At the r²SCAN level, an O atom (bonded to 1 Ga and 2 Zn; 3.24 Å from the defect) at an O vacancy (charge +2; the missing O was bonded to 1 In, 1 Ga and 1 Zn; nearest metals In at 2.4 Å, Zn at 2.5 Å, Ga at 3.0 Å, Ga at 3.4 Å and Zn at 3.8 Å) in InGaZnO$_{4}$ in a low-density amorphous state at 4.75 g/cm³ (remark: such values missed their lab check; a learned potential made the glass; includes a lasting rearrangement of the glass) shows a ¹⁷O quadrupolar coupling constant C_Q of 4.95 MHz and a quadrupolar asymmetry of 0.16.